ScIr2SiB (I4mm) | DFT (r2SCAN) | unscreened Drude plasma energy: 5.38 eV | minimum unscreened ħω_p over polarizations: 4.82 eV | lowest volume plasmon energy Ep: 19.35 eV | onset of interband transitions: 0.34 eV | opaque-surface solar absorptance α_sol: 46 % | T_vis of a 10 nm film: 32 %